First-principles data

Crystal  Space group  Case  Method  Remark  Result  experimental value
Al2SiO5  Pnnm  -  GW (G0W0 from HSE06)  -  onset of strong absorption (10 per μm) 9.893 eV; reflectance at 589 nm 4.521 %; refractive index at 589 nm 1.540; extinction coefficient at 589 nm 0.000; refractive index at 193 nm 1.621; extinction coefficient at 193 nm 0.000  refractive index 1.638 (andalusite, at 589 nm, mean over optical directions)
PdAl  P213  -  r2SCAN  -  density of states within about 0.2 eV of the Fermi level 0.256 states/eV per atom; shear modulus (Hill average) 70.24 GPa; Young's modulus (Hill average) 184.7 GPa; elastic constant C11 267.1 GPa; elastic constant C12 115.4 GPa; elastic constant C44 66.73 GPa  -
ZnAlAsSe  R3m  -  r2SCAN  -  elastic constant C13 36.81 GPa; elastic constant C33 137.6 GPa; elastic constant C44 32.90 GPa; Poisson's ratio (Hill average) 0.272; longitudinal speed of sound in a polycrystal 5.170 km/s; transverse speed of sound in a polycrystal 2.892 km/s  -
H4Pb2CuO4Br2  P4mm  lattice fixed to that of H4Pb2CuO4Cl2  PBEsol  doubtful: two programs disagree under PBEsol  spin polarisation near the Fermi level -44.51 %  -